{"compound": "gas-phase dissociative ionization e⁻ + Nb(NtBu)(NEt2)2 → Nb(NtBu)(NEt2)⁺ (rearranged) + NEt2 + 2 e⁻", "method": "r2SCAN-D4//ωB97X-D3(BJ)", "remark": "not checked against measurements", "reaction threshold energy from thermochemistry at 0 K [eV]": 8.96}
{"compound": "amorphous SiO2 with 4.1×10¹⁴ OH/cm²", "system": "MoCl5 adsorbed on a full inhibitor layer of (tert-butyl)(dimethylamino)dimethylsilane (bound by SiMe2(tBu)(NMe2) + H* → SiC6H15* + C2H7N; 2.1 per nm²), less one molecule per cell,, 1.45 nm² surface unit cell", "method": "HSE06-D3(BJ)//r2SCAN+rVV10", "remark": "not checked against measurements; one patch of a glass that a learned potential made; the slab has a lower form", "molecular E_ads, negative for exothermic adsorption [eV]": -0.87}
{"compound": "the gas-phase ion-pair formation e⁻ + Rh(Me-amd)(C2H4)2 → Rh(Me-amd)(C2H4)⁻ + C2H4⁺ + e⁻", "system": "Me-amd: N,N'-dimethylacetamidinato", "method": "ωB97M-V//ωB97X-D3(BJ)", "remark": "not checked against measurements", "reaction threshold energy from thermochemistry at 0 K [eV]": 10.95}
{"compound": "cubic Ta", "space_group": "Im-3m", "system": "uniaxial tension along [100] superimposed on a constant hydrostatic pressure of 4 GPa, other stress components relaxed, stress and strain relative to the hydrostatic state", "method": "DFT (r2SCAN)", "spacing of the Ta-Ta neighbours stretched most by the load at 12.5% strain in tension [Å]": 3.692, "spacing of the Ta-Ta neighbours stretched most by the load at 15% strain in tension [Å]": 3.774, "spacing of the Ta-Ta neighbours stretched most by the load at 16.5% strain in tension [Å]": 3.822, "spacing of the Ta-Ta neighbours stretched most by the load at 17.5% strain in tension [Å]": 3.856, "spacing of the Ta-Ta neighbours stretched most by the load at 18.1% strain in tension [Å]": 3.877, "spacing of the Ta-Ta neighbours stretched most by the load at 18.8% strain in tension [Å]": 3.897}